Calculated properties

Formula; Space group; System; Functional; Remark; Result
ZrSi2; Cmcm; C49 structure, axes c < a < b, in tension along [010], other stresses relaxed; DFT (r2SCAN); -; "σ_true at 1% tensile strain 1.54 GPa; σ_true at 2.5% tensile strain 3.79 GPa; σ_true at 5% tensile strain 7.31 GPa; σ_true at 7.5% tensile strain 10.3 GPa; σ_true at 10% tensile strain 13.0 GPa; σ_true at 12.5% tensile strain 15.5 GPa"
CdSe; F-43m; in tension along [111], other stresses relaxed; DFT-PBEsol; -; "σ_true at 1% tensile strain 0.60 GPa; σ_true at 2.5% tensile strain 1.52 GPa; σ_true at 5% tensile strain 3.10 GPa; σ_true at 7.5% tensile strain 4.70 GPa; σ_true at 10% tensile strain 6.24 GPa; σ_true at 12.5% tensile strain 7.61 GPa"
cubic nickel; #225; under uniaxial tension along [211], all other stress components relaxed; DFT (r2SCAN); -; "σ_true at 1% tensile strain 2.90 GPa; σ_true at 2.5% tensile strain 6.85 GPa; σ_true at 5% tensile strain 12.6 GPa; σ_true at 7.5% tensile strain 17.3 GPa"
LiF; Fm-3m; in tension along [110], other stresses relaxed; RPBE; -; "σ_true at 1% tensile strain 0.97 GPa; σ_true at 2.5% tensile strain 2.28 GPa; σ_true at 5% tensile strain 4.10 GPa; σ_true at 7.5% tensile strain 5.51 GPa; σ_true at 10% tensile strain 6.59 GPa; σ_true at 12.5% tensile strain 7.34 GPa"
InAs; F-43m; under a constant hydrostatic pressure of 4 GPa, in tension along [111], other stresses relaxed, stress and strain counted from the hydrostatic state; DFT (r2SCAN); -; "σ_true at 15% tensile strain 13.6 GPa; σ_true at 17.5% tensile strain 14.8 GPa; σ_true at 20% tensile strain 15.3 GPa; σ_true at 21.4% tensile strain 15.3 GPa; σ_true at 22.5% tensile strain 15.2 GPa; σ_true at 23.8% tensile strain 15.0 GPa"
cubic ruthenium monosilicide; #221; under uniaxial tension along [210], all other stress components relaxed; DFT-PBEsol; past the first instability in r2SCAN; "σ_true at 18.8% tensile strain 28.3 GPa; σ_true at 20% tensile strain 26.7 GPa"
cubic zinc monosulfide; #216; under uniaxial tension along [110], all other stress components relaxed; DFT-PBEsol; -; "σ_true at 1% tensile strain 0.95 GPa; σ_true at 2.5% tensile strain 2.29 GPa; σ_true at 5% tensile strain 4.38 GPa; σ_true at 7.5% tensile strain 6.22 GPa; σ_true at 10% tensile strain 7.82 GPa; σ_true at 12.5% tensile strain 9.15 GPa"
copper; #225; ordered Ta-for-Cu substitution (1 per 16 Cu sites), neutral Cu15Ta cell of space group Im-3m, uniaxial tension along [110], other stress components relaxed; RPBE; -; "σ_true at 8.1% tensile strain 3.51 GPa; σ_true at 8.8% tensile strain 3.36 GPa; σ_true at 10% tensile strain 2.65 GPa"
orthorhombic nickel trialuminide; #62; D0_11 (Fe3C-type), axes ordered c < a < b, [100] tensile loading, lateral stresses relaxed to zero; DFT-PBEsol; -; "σ_true at 1% tensile strain 1.57 GPa; σ_true at 2.5% tensile strain 4.04 GPa; σ_true at 5% tensile strain 7.77 GPa; σ_true at 7.5% tensile strain 10.6 GPa; σ_true at 10% tensile strain 12.0 GPa; σ_true at 12.5% tensile strain 12.1 GPa"
titanium(III) nitride; #225; ordered W-for-Ti substitution (1 per 8 Ti sites), neutral Ti7WN8 cell of symmetry Fm-3m, in tension along [100], other stresses relaxed; DFT (r2SCAN); -; "σ_true at 1% tensile strain 5.70 GPa; σ_true at 2.5% tensile strain 13.0 GPa; σ_true at 5% tensile strain 22.3 GPa; σ_true at 7.5% tensile strain 28.7 GPa; σ_true at 10% tensile strain 32.3 GPa; σ_true at 12.5% tensile strain 33.8 GPa"